Calculated properties

Rh8Zn5B4 [Cmmm], r2SCAN structure, axes c < a < b | PBEsol + Boltzmann transport with a constant relaxation time (remark: the same calculation in r2SCAN missed its lab check on Hall coefficients for a constant mean free path; so anisotropic that a polycrystal's value can lie far from the mean) | normal Hall coefficient at 295 K (low field along a, negative for n-type conduction): 3.88 ×10⁻¹⁰ m³/C | weak-field ordinary Hall coefficient at 295 K with the magnetic field along the b axis: 0.821 ×10⁻¹⁰ m³/C | ordinary weak-field Hall coefficient at 295 K with the field along the c axis (negative for electron-like carriers): 0.307 ×10⁻¹⁰ m³/C | orientation-averaged normal Hall coefficient at 295 K (low field, negative for n-type conduction): 1.67 ×10⁻¹⁰ m³/C
C15 NaPt₂ [Fd3̄m, No. 227], r2SCAN structure | r²SCAN with spin–orbit coupling + Boltzmann transport with a constant mean free path (remark: the same calculation in r2SCAN missed its lab check) | low-field Hall coefficient R0 at T = 295 K: 1.81 ×10⁻¹⁰ m³/C
LiLaBi₂ [P4/nmm, No. 129], r2SCAN structure | HSE06 + Boltzmann transport with a constant relaxation time (remark: the same calculation in r2SCAN missed its lab check on Hall coefficients for a constant mean free path; without dispersion, so weakly bound layers or chains may lie too far apart; so anisotropic that a polycrystal's value can lie far from the mean) | normal Hall coefficient at 295 K (low field along a, negative for n-type conduction): -45.4 ×10⁻¹⁰ m³/C | ordinary weak-field Hall coefficient at 295 K with the field along the c axis (negative for electron-like carriers): 0.018 ×10⁻¹⁰ m³/C | orientation-averaged normal Hall coefficient at 295 K (low field, negative for n-type conduction): -30.3 ×10⁻¹⁰ m³/C
TiNiAs [Pnma], r2SCAN structure, axes b < a < c | LAK + Boltzmann transport with a constant relaxation time (remark: the same calculation in r2SCAN missed its lab check on Hall coefficients for a constant mean free path; a component's sign depends on the scattering that is assumed) | normal Hall coefficient at 295 K (low field along a, negative for n-type conduction): 1.71 ×10⁻¹⁰ m³/C | weak-field ordinary Hall coefficient at 295 K with the magnetic field along the b axis: 1.15 ×10⁻¹⁰ m³/C | ordinary weak-field Hall coefficient at 295 K with the field along the c axis (negative for electron-like carriers): 4.58 ×10⁻¹⁰ m³/C | orientation-averaged normal Hall coefficient at 295 K (low field, negative for n-type conduction): 2.48 ×10⁻¹⁰ m³/C